Computed values

According to HSE06, Y2Ni4AlGe3 (P-4m2) (+3% uniaxial strain along [100], other dimensions held) has a calculated band gap of 0.00 eV.

According to PET-OMat-S (machine-learned potential), Sn$_2$TiSc$_3$N$_2$ (P3m1) has an energy of formation of -1.25 eV per atom.

At the vdW-DF2 level, Ni$_9$TiZrY (R3m) ((0001) biaxial strain, ε$_∥$ = +2%, ε$_⊥$ = 0) shows a density of states within about 0.4 eV of the Fermi level of 1.147 states/eV per atom.

At the r2SCAN+D3(BJ) level, Sn3S4Te2 (P3m1) (on the lattice of Zr3S4Te2) shows a calculated band gap of 0.00 eV.